Calculated properties

Compound & Symmetry & System & Theory & Remark & Result \\
\hline
La5C2I9 & P-1 & - & r2SCAN+rVV10 & - & density 5.09 g/cm³; energy above competing phases 33 meV/atom; cohesive energy 4.61 eV/atom \\
NaCaLuF6 & P3 & - & r2SCAN & - & bulk modulus 92 GPa \\
Al2 Au3 Ca1 & P6/mmm & - & r2SCAN & - & density 9.74 g/cm³; energy above competing phases 78 meV/atom; cohesive energy 3.83 eV/atom; states at Fermi level 0.39 per eV per atom \\
PtSc4Te5 & C2/m & - & optB86b-vdW & - & volume 27.6 Å³ per atom \\
ordered K0.5Na0.5NbO2 & R-3m & - & r2SCAN+rVV10 & - & density 5.54 g/cm³; energy above competing phases 25 meV/atom; cohesive energy 5.80 eV/atom \\
B4 N4 Ti5 W3 & Pmm2 & - & r2SCAN & - & formation energy -1.24 eV per atom \\
Li3 Mn1 Ni3 O8 & C2/m & - & r2SCAN & - & formation energy -1.66 eV per atom \\
Cr4 K3 S8 & R3m & - & r2SCAN & the magnetic order is undecided & largest atomic moment 2.77 μB; magnetisation 0.40 T; size of the spin polarisation at Fermi level 99 %; lead of parallel spins over the best other order 2 meV per magnetic atom \\
ordered ZrHg1.5Cd1.5 & R-3m & - & r2SCAN & - & density 10.99 g/cm³; energy above competing phases -12 meV/atom; cohesive energy 2.14 eV/atom; states at Fermi level 0.65 per eV per atom \\
Fe2 Rh5 Sc1 & P4/mmm & - & PBE & - & largest atomic moment 2.88 μB; magnetisation 0.00 T; size of the spin polarisation at Fermi level 0.0 %; lead of parallel spins over the best other order -103 meV per magnetic atom \\
EuCdSi & P63mc & - & r2SCAN & - & bulk modulus 50 GPa \\
Cl1 He4 Na1 O4 & F-43m & - & PBE0 & - & calculated least direct gap 9.03 eV; density 1.35 g/cm³; energy above competing phases 102 meV/atom \\
AlAsO4 (aluminum arsenate) & F-43m & - & PBE & - & magnetic moment 0.00 μB per atom \\
marcasite-type manganese diantimonide & - & - & r2SCAN+rVV10 & - & magnetic moment 0.00 μB per atom \\
F2 O1 Ru1 & C2/c & - & r2SCAN & - & largest atomic moment 0.61 μB; magnetisation 0.00 T; lead of parallel spins over the best other order -70 meV per magnetic atom \\
LaPt5Sb & R-3m & - & r2SCAN & - & volume 18.8 Å³ per atom \\
Au5 Gd4 Sn3 & P-43m & - & r2SCAN & - & volume 25.5 Å³ per atom \\
Ba3MgPa2O9 & Cm & - & r2SCAN & - & calculated band gap 3.52 eV \\
NaHoF4 (sodium holmium fluoride) & P3 & - & r2SCAN+rVV10 & - & density 6.30 g/cm³; energy above competing phases -37 meV/atom \\
La3Mg & Pm-3m & - & PBE & - & calculated band gap 0.00 eV \\
Ge2 La1 Ru3 & P6/mmm & - & r2SCAN & - & magnetic moment 0.00 μB per atom \\
Lu13Ni2Al4 & Immm & no spin & r2SCAN & - & volume 24.8 Å³ per atom \\
K1 La2 O6 Os1 & P2_1/c & - & r2SCAN & - & volume 15.0 Å³ per atom \\
Co1 O4 Ru1 & I4_1md & - & a learned potential, which relaxed it where DFT didn't & - & volume, as a learned potential alone relaxes it 9.44 Å³ per atom; formation energy, as a learned potential alone relaxes it -1.087 eV per atom; energy above rivals, as a learned potential alone relaxes it 13 meV per atom \\